Computed values

At the DFT-r2SCAN level, Li2BaMg2Si2 (R-3m) shows a ħω_p of 0.68 eV, a r.m.s. Fermi speed of 2.58 ×10⁵ m/s, a λ × ρ_0 of 288 ×10⁻¹⁶ Ω m², a smallest principal plasma frequency of 0.67 eV, a highest plasma frequency ω_p in any direction of 0.69 eV and a ρλ along the most favorable axis of 278 ×10⁻¹⁶ Ω m².
According to r2SCAN+U, Ba2FeSbO6 (No. 225) has an energy offset ΔE to the next same-spin valence band of 0.00 eV.
According to DFT-r2SCAN, CaPtAl (Pnma) has an interband ε_2 at 0.5 eV of 67, an interband ε_2 at 0.75 eV of 44, an interband ε_2 at 1 eV of 35, an interband ε_2 at 1.25 eV of 25, an interband ε_2 at 1.5 eV of 19 and an interband ε_2 at 2 eV of 12.
According to DFT-r2SCAN, Ba2AgGa4Sn3 (P-4m2) has an interband ε_2 at 3 eV of 17 and an interband ε_2 at 5 eV of 5.7.
At the DFT-r2SCAN level, Rh2Zn2Al7 (C2/m) shows a mean imaginary dielectric constant ε₂ due to interband transitions at wavelengths of 800 to 2500 nm of 46.
At the DFT-r2SCAN level, Sr2Ir3PdGa4 (No. 115) shows a partial DOS of Sr 4d states at E_F per eV and Sr atom of 0.26, a partial DOS of Ir 5d states at E_F per eV and Ir atom of 0.41, a partial DOS of Pd 4d states at E_F per eV and Pd atom of 0.15, a partial DOS of Ga 4s states at E_F per eV and Ga atom of 0.063 and a partial DOS of Ga 4p states at E_F per eV and Ga atom of 0.32.
According to DFT-r2SCAN, Li3NpSn2S6 (No. 12) has a N(E_F) of 0.31 per eV per atom.
According to DFT-r2SCAN, Sc2MgAl5 (No. 38) has a bulk modulus of 82 GPa.